DFT results

- defect chalcopyrite HgGa2Te4 (I-4), (100) surface, against: TiO2: band alignment in G0W0 (on r²SCAN's bands) E_v(rutile TiO₂) − E_v at the G0W0 level -1.79 eV, G0W0 quasiparticle barrier height min(Φ_e, Φ_h) from TiO₂ (rutile) -1.79 eV